Simulation summary

## rhombohedral Al₇As₆N (R3), neutral aluminum-site vacancy (VAl) (site 3 of 3), periodic cell with 42 atoms
DFT-PBEsol results
remark: doubtful
total spin magnetic moment of the cell: 0.242 μ_B
maximum local spin moment: 0.047 μ_B

## rhombohedral AuBrCa₂O₂ (R3̄m), neutral hydrogen interstitial defect (Hᵢ), periodic cell with 24 atoms
DFT-r2SCAN results
remark: doubtful
total spin magnetic moment of the cell: 0.333 μ_B
maximum local spin moment: 0.060 μ_B